Calculated properties

Formula & Case & Theory & Remark & Result \\
\hline
yttrium at the coincidence-lattice interface of copper (111) with the (0001) face of β-phase Si$_3$N$_4$ & one solute atom per 0.50 nm², matched at 9:1 surface cells, rotated by 0°, Si3N4 strained by -0.3% and -0.3% & RPBE & the same calculation in r2SCAN missed its lab check; an idealized interface, with no sites tried inside the Si3N4; the conductor would break within itself first; the fracture surfaces are metastable & change in ideal work of separation per segregant atom, Rice-Wang thermodynamic model, segregant on the Cu fracture surface (negative if embrittling) 0.33 eV \\
H at the Σ19 (331)[1-10] symmetric tilt grain boundary in fcc Cu & one solute atom per 1.11 nm² & r2SCAN & only its sign was checked against measurements & free-surface minus interface segregation energy per solute atom (Rice-Wang, negative = embrittling), with the most stable site on either fracture surface -0.58 eV; change in work of separation per unit area (solute at its most stable site on either fracture surface) -0.08 J m⁻² \\
Ta at the Rh(111)/TiN(111) coincidence interface with Ti-terminated TiN & one solute atom per 1.00 nm², matched at 16:13 surface cells, rotated by 13.9°, TiN strained by -0.4% and -0.4% & RPBE & the same calculation in r2SCAN missed its lab check; an idealized interface, with no sites tried inside the TiN; the conductor would break within itself first & Δ(2γ_int) per solute atom in the Rice-Wang model, solute on the TiN fracture surface (negative = embrittling) 4.02 eV \\
As segregated at the Σ5 (210)[001] symmetric tilt grain boundary in bcc Mo & one solute atom per 0.89 nm² & r2SCAN & only its sign was checked against measurements & free-surface minus interface segregation energy per solute atom (Rice-Wang, negative = embrittling), with the most stable site on either fracture surface -1.90 eV; change in work of separation per unit area (solute at its most stable site on either fracture surface) -0.34 J m⁻² \\
Co_Si at the (113) twin boundary in C54 TiSi$_2$ & one solute atom per 0.72 nm², with a the shortest axis and c the longest & PBEsol & not checked against measurements; the fracture surfaces are metastable; a lower, rearranged form isn't counted; may depend strongly on the coverage & free-surface minus interface segregation energy per solute atom (Rice-Wang, negative = embrittling), with the most stable site on either fracture surface 0.69 eV \\
substitutional Cl on the Si site at the Si-terminated CoSi$_2$(111)/Ta-terminated WC-type TaN(0001) coincidence interface & one solute atom per 0.86 nm², matched at 7:12 surface cells, rotated by 10.9°, TaN strained by -2.2% and -2.2% & PBEsol & the same calculation in r2SCAN missed its lab check; an idealized interface, with no sites tried inside the TaN; the conductor would break within itself first & Δ(2γ_int) per solute atom in the Rice-Wang model, solute on the TaN fracture surface (negative = embrittling) -3.23 eV \\